First-principles data

harmonic transition-state theory on rev-vdW-DF2 gives the reaction SiClN(CH3)2* → SiN(CH3)2* + Cl* on Co/Si-terminated CoSi2(110) (remark: this method missed its lab check on barriers) a log10(k1/s⁻¹), forward step, T = 200 °C of 10.1, a log10(k1/s⁻¹), forward step, T = 300 °C of 10.8, a log10(k1/s⁻¹), forward step, T = 400 °C of 11.3 and a log10 of the reverse rate constant in s⁻¹ at 300 °C, per site at unit coverages of 6.5.
LAK with a full core hole on r2SCAN geometries predicts that an O atom (of a hydroxyl; neighbours In at 2.10 Å (which has 5 O), Zn at 2.14 Å (4 O), Zn at 2.23 Å (4 O); H at 0.975 Å; 0.97 Å from the defect) at interstitial H (charge +1; as a hydroxyl; nearest metals Zn at 2.3 Å, Zn at 2.6 Å, In at 2.7 Å, Ga at 2.7 Å and Zn at 2.7 Å) in a-InGaZnO4 cooled at a rate of 270 × 10¹² K/s (1 eV broadening, energies calibrated against the measured ZnO peak) (remark: not checked against measurements; a learned potential made the glass) has an O K-edge peak absorption cross section (single peak) of 1.09 Mb.